DFT results

* Ca3Al2GaSi2TaO14 (C2): DFT (LDA) electron effective mass m* 0.97 m_e
* TiSiO4 (I41md): DFT-PBEsol electron effective mass m* 1.87 m_e
* CsRb4I5 (Immm): HSE12s electron effective mass m* 0.35 m_e
* BiSb3O8 (C2): r²SCAN+D3(BJ)-ATM electron effective mass m* 0.74 m_e
* In3GaAlN5 (R3m): hybrid DFT (HSE06) electron effective mass m* 0.13 m_e
* Sr3Al2O6 (I4/mmm): mBJ electron effective mass m* 0.71 m_e
* CsAuTe (Cmcm): DFT-PBEsol electron effective mass m* 0.45 m_e
* Sr2LaYAg2Se6 (Cm): DFT (r2SCAN) electron effective mass m* 0.44 m_e
* Ag2LiAsTe2Se2 (C2): DFT (r2SCAN) (remark: doubtful: the gap is so narrow that the bands may be inverted) electron effective mass m* 0.46 m_e
* Na3Ag3As2 (R-3m): MS1 electron effective mass m* 0.15 m_e
* Sr2CuO2Cl (R-3m): DFT-PBEsol electron effective mass m* 0.63 m_e
* SnZnS2 (P63mc): optB88-vdW electron effective mass m* 0.33 m_e
* CsKZn2P2 (P-3m1): mTASK electron effective mass m* 0.51 m_e
* KBeN (Cmce): DFT-PBEsol electron effective mass m* 0.40 m_e
* CaCdZnTe2Se (C2): DFT-PBEsol electron effective mass m* 0.14 m_e
* CdAlPS (R3m): DFT-PBEsol electron effective mass m* 0.17 m_e
* MgThBr6 (P-31m): rVV10 electron effective mass m* 3.88 m_e
* Sr2MgZr3N6 (C2/m): mTASK (remark: doubtful) electron effective mass m* 0.36 m_e
* HfSnS4 (C2/c): DFT (r2SCAN) electron effective mass m* 0.61 m_e
* HfAuGa (F-43m): DFT (r2SCAN) electron effective mass m* 0.42 m_e
* Na2N2C2SO (Pm): rVV10 electron effective mass m* 0.76 m_e
* AgGaGeSe4 (I-4): SCAN+rVV10 electron effective mass m* 0.16 m_e
* SrPbN2 (I-42d): DFT-PBEsol electron effective mass m* 0.16 m_e
* CsLiTe (Pnma): DFT (r2SCAN) electron effective mass m* 0.32 m_e